Simulation summary

G0W0 with spin-orbit coupling predicts that CdIn4As4S [R3m] has a calculated band gap of 0.3 eV.
DD-r²SCANH with spin-orbit coupling predicts that CsNa3Li12Ge4O16 [I4/m] has a calculated band gap of 7.9 eV.
an optimally tuned hybrid with spin-orbit coupling gives Tl6W2TeO18 [P321] a calculated band gap of 2.0 eV.
r²SCAN+rVV10 predicts that Si3C5 [P-43m] has a calculated band gap of 1.7 eV.
DFT-r2SCAN predicts that PrRh4Hg2B2 [P6/mmm] (remark: 4f levels left out) has a calculated band gap of 0.0 eV.
PBE0 predicts that CrV5F24 [P-1] has a calculated band gap of 3.7 eV.
r²SCAN+rVV10 gives Ba2PdCu [R3m] a calculated band gap of 0.0 eV.
HSE06 with spin-orbit coupling predicts that Al2SbAs [P-4m2] has a calculated band gap of 1.5 eV.
an optimally tuned hybrid with spin-orbit coupling gives Cu2HgO4 [I41/a] a calculated band gap of 1.0 eV.
DFT-r2SCAN gives Mn2Si [P4/nmm] a calculated band gap of 0.0 eV.
DFT-r2SCAN gives BaTa8Se5 [Cmmm] a calculated band gap of 0.0 eV.
DFT-r2SCAN gives MgHf4C3N2 [R-3m] a calculated band gap of 0.0 eV.
PBE0 gives BaCa(O2)2 [P-1] a calculated band gap of 5.4 eV.
r²SCAN+U+rVV10 gives Mn(TeO4)(TeO3) [P-3] a calculated band gap of 1.7 eV.
When LiInSe2 (Pna21) is measured, the band gap is 2.83 eV (298 K). DD-RSH-CAM with spin-orbit coupling gives orthorhombic LiInSe2 a calculated band gap of 3.2 eV.
DFT-HSE06 predicts that FeSi22O44(PO4) [P1] has a calculated band gap of 5.2 eV.
DFT-r2SCAN predicts that Ag7Hg2 [P-3m1] has a calculated band gap of 0.0 eV.
DFT-HSE06 gives Na4Rh2As4F [P4/mnc] a calculated band gap of 0.0 eV.
DFT-r2SCAN predicts that Hf5Sn2C4 [P-3m1] has a calculated band gap of 0.0 eV.
DFT-HSE06 predicts that Mg3Zn12GeF32 [Cmmm] has a calculated band gap of 4.5 eV.
DFT-r2SCAN predicts that Cu2NiAl [Pmma] has a calculated band gap of 0.0 eV.
r²SCAN0 predicts that BiAl2AsO6 [P-1] has a calculated band gap of 5.1 eV.
DFT-r2SCAN gives HfTaMn2Co4Sb4 [I-4] a calculated band gap of 0.0 eV.
DFT-HSE06 predicts that W10S19 [Pmc21] has a calculated band gap of 0.5 eV.
DFT-HSE06 gives Na2TeO3 [P21/c] a calculated band gap of 4.3 eV.
DFT-HSE06 gives AlSi6C6NH [P-3m1] a calculated band gap of 1.5 eV.
DFT-r2SCAN gives Ti11Mo10Al59 [C2/m] a calculated band gap of 0.0 eV.
DFT-HSE06 gives Au2SiTe3 [Cc] a calculated band gap of 1.6 eV.
DFT-r2SCAN predicts that K2Zr6O4N5 [C2/m] has a calculated band gap of 0.0 eV.
rev-vdW-DF2 gives Sb2Si15As16S15 [P1] a calculated band gap of 0.3 eV.
DFT-HSE06 predicts that BeCrO4 [I-4] has a calculated band gap of 4.1 eV.
DFT-HSE06 gives Cu3PSe3S [Pmn21] a calculated band gap of 1.4 eV.